Calculated properties

When the (11-20) facet of rhombohedral titanium chromium carbide (TiCrC) [R3m, No. 160] (10.3 Å slab) is calculated with GGA-PBEsol, the calculated E_g is 0.00 eV.